Crystal & Space group & Case & Method & Remark & Result \\
\hline
Cu6 Sn5 & C2/c & η′-phase structure, axes b < c < a, β = 98°, in shear on (110) along [1-10], other stresses relaxed & RPBE & the same calculation in r2SCAN missed its lab check; earlier instabilities weren't tested & ideal shear strength (first maximum of the true stress) 4.13 GPa \\
tungsten monocarbide (WC) & P-6m2 & WC-type, (11-20)[0001] shear, other stress components relaxed & r2SCAN & this method missed its lab check & ideal shear strength (first maximum of the true stress) 42.4 GPa; ratio of ideal shear strength to shear modulus 0.133 \\
PtSi & Pnma & MnP-type structure, axes b < a < c, in shear on (010) along [100], other stresses relaxed & PBEsol & the same calculation in r2SCAN missed its lab check; in r2SCAN the structure is unstable, or nearly so, even before it's strained; another distortion may set in much earlier; earlier instabilities weren't tested & ideal shear strength (first maximum of the true stress) 7.38 GPa \\
Rh2 Si1 & Pnma & Co2Si structure with b < a < c, sheared on the (010) plane in the [001] direction, remaining stresses relaxed to zero & r2SCAN & this method missed its lab check; the functionals may not fail in the same way & ideal shear strength (first maximum of the true stress) 9.84 GPa; ratio of ideal shear strength to shear modulus 0.102 \\
tantalum trialuminide (TaAl3) & I4/mmm & D022 structure, shear on the (001) plane in the [010] direction, remaining stresses relaxed to zero & r2SCAN & this method missed its lab check; in r2SCAN an instability sets in before the peak & ideal shear strength (first maximum of the true stress) 19.8 GPa; ratio of ideal shear strength to shear modulus 0.168 \\
NbP & I41md & NbAs-type structure, in shear on (001) along [110], other stresses relaxed & r2SCAN & this method missed its lab check & ideal shear strength (first maximum of the true stress) 17.3 GPa; ratio of ideal shear strength to shear modulus 0.156 \\
HfO2 & Pca21 & polar orthorhombic structure, axes b < c < a, in shear on (001) along [010], other stresses relaxed & r2SCAN & this method missed its lab check; the crystal gives way abruptly & ideal shear strength (first maximum of the true stress) 9.55 GPa \\